Formula & System & Theory & Remark & Result \\
\hline
Gd3Si5 on GaSb(001) & - & r²SCAN with HSE06 band edges & this method failed a lab check: a barrier's change between two contacts on one III–V crystal; this method failed a lab check: a barrier's change between two nitrides or other such compounds on Si or Ge; 4f levels left out & Schottky barrier Φ$_n$ 0.25 eV; Schottky barrier Φ$_p$ 0.28 eV \\
F-43m CdTe(110) on P-4m2 HgCdTe2(100) [zincblende (110)], fit 2 & - & r²SCAN+rVV10 & - & interfacial work of separation 0.74 J m⁻²; min. cross-interface atomic distance 2.82 angstrom; potential energy step across the interfacial dipole layer 0.11 eV \\
SrTiN$_2$ (001) on an AlInAs$_2$ (001) [zincblende (100)] substrate & - & r²SCAN+rVV10 & - & interfacial work of separation 0.81 J m⁻²; smallest cross-interface atomic separation 2.12 angstrom; dipole potential step across the interface -1.65 eV \\
NbPt$_2$ deposited on GaN (000$\bar{1}$) & - & r²SCAN & - & specific interfacial energy 1.86 J m⁻² \\
Al0.0625Ga0.9375As/AlAs0.875P0.125 on GaAs(001) & - & HSE06 + spin-orbit coupling & - & barrier height for electrons going from Al$_{0.0625}$Ga$_{0.9375}$As to AlAs$_{0.875}$P$_{0.125}$ 0.002 eV; barrier height for holes going from Al$_{0.0625}$Ga$_{0.9375}$As to AlAs$_{0.875}$P$_{0.125}$ 0.599 eV; calculated band gap of Al$_{0.0625}$Ga$_{0.9375}$As 1.373 eV; calculated band gap of AlAs$_{0.875}$P$_{0.125}$ 1.974 eV \\
YOF (01$\bar{1}$2) on an α-W (111) substrate & - & r²SCAN+rVV10 & an idealized interface; this method failed its lab check & clamped-ion interfacial 1/C -0.5 m²/F; excess equivalent oxide thickness Δt$_{eq}$ at fixed ionic positions -0.2 angstrom \\
Nb$_3$B$_4$ (001) on a LaSF (001) substrate & - & r²SCAN+rVV10 & - & smallest cross-interface atomic separation 2.47 angstrom; dipole potential step across the interface -0.34 eV \\
GdSi deposited on Si (110), with Zr segregation & - & r²SCAN with HSE06 band edges & this method failed its lab check; 4f levels left out & Schottky barrier Φ$_n$ 0.46 eV; Schottky barrier Φ$_p$ 0.66 eV \\
RhPb deposited on N-terminated diamond (100) & - & r²SCAN with HSE06 band edges & this method failed its lab check & Schottky barrier Φ$_n$ 3.28 eV; Schottky barrier Φ$_p$ 2.02 eV \\
V$_2$C deposited on ZnTe (110) & - & r²SCAN with HSE06 band edges & this method failed its lab check & Schottky barrier Φ$_n$ 0.88 eV; Schottky barrier Φ$_p$ 1.08 eV \\
boron replacing germanium or silicon at the interface of NiSi$_{0.5}$Ge$_{0.5}$(10$\bar{1}$) on Si$_{0.5}$Ge$_{0.5}$(111) & 1.88×10¹⁴ cm⁻² & r²SCAN & an idealized interface; this method failed its lab check & energy difference ΔE for Si-site substitution in the first NiSi$_{0.5}$Ge$_{0.5}$ atomic layer, measured from the main interface site 0.20 eV; E(Ge site, bulk NiSi$_{0.5}$Ge$_{0.5}$) − E(main interface site) 0.90 eV \\
CrB on AlGaN2(000-1) & - & r²SCAN with HSE06 band edges & this method failed its lab check & Schottky barrier Φ$_n$ 1.22 eV; Schottky barrier Φ$_p$ 2.96 eV \\
hexagonal MoS$_2$ (0001)/AlWO$_4$ (20$\bar{1}$) interface & - & r²SCAN+rVV10 with HSE06 band edges & - & barrier height for holes going from MoS$_2$ to AlWO$_4$ 1.68 eV; barrier height for electrons going from AlWO$_4$ to MoS$_2$ 0.79 eV \\
CoPt (001) on a Fe (100) substrate & - & r²SCAN+rVV10 & - & interfacial work of separation 4.34 J m⁻²; smallest cross-interface atomic separation 2.28 angstrom; contact potential across the interface 0.89 eV \\
Ia-3 Sc2O3(110) on Fm-3m K2Se(110) & - & r²SCAN+rVV10 with HSE06 band edges & - & barrier height for holes going from Sc$_2$O$_3$ to K$_2$Se -1.71 eV; barrier height for electrons going from K$_2$Se to Sc$_2$O$_3$ 1.02 eV \\
Na (110)/SrO-terminated SrTiO$_3$ (001) & - & r²SCAN+rVV10 with HSE06 band edges & - & Schottky barrier Φ$_n$ 0.28 eV \\